Compound; Case; Theory; Remark; Result
the reaction CHCCHC* → 2 CHC* on Ir(211); -; harmonic transition-state theory on RPBE//rev-vdW-DF2; -; "log10 kf(200 °C) in s⁻¹ -0.1; log10 kf(300 °C) in s⁻¹ 2.3; log10 kf(400 °C) in s⁻¹ 4.1; log10 of the reverse rate constant in s⁻¹ at 300 °C, per site at unit coverages -6.7"
clean m-HfO₂(1̄11); "etch step *HfCl + HCl(g) → *HfCl-Cl + H (on 1 O) (HCl splitting its H-Cl bond; once the site has reacted with 1 HCl), 1.31 nm² cell"; HSE06-D3(BJ)//r2SCAN+rVV10; "not checked against measurements; a higher saddle may lie on the way; a lower path may exist; other bonds change too; the product isn't quite the equation's; the saddle covers only a later part of the step; the saddle covers only part of the step"; backward reaction barrier 0.28 eV
low-density a-InGaZnO₄ model with ρ = 4.75 g·cm⁻³; "Ga atom (bonded to 4 O; 3.26 Å from the defect) at interstitial H (charge -1; as H on metal; nearest metals Zn at 1.7 Å, In at 2.1 Å, Zn at 2.9 Å, In at 2.9 Å and Ga at 3.3 Å)"; LAK on r2SCAN geometries; "such values missed their lab check; a learned potential made the glass; usually not the lowest form at this charge"; nuclear quadrupole coupling constant C_Q of ⁷¹Ga -7.9 MHz
gas-phase ion-pair formation e⁻ + WO2(OEt)2 → WO(OEt)2⁺ + O⁻ + e⁻; -; B2GP-PLYP-D3(BJ)//ωB97X-D3(BJ); not checked against measurements; thermodynamic threshold (T = 0 K) 12.68 eV